ZrGeSi₄N₈ in Pm, no. 6 was studied in DFT-PBE, where its formation enthalpy equals -0.8 eV per atom.
InBPAs in Pm, no. 6 was studied in MACE-MPA-0 (machine-learned potential), where its formation enthalpy equals 0.1 eV per atom.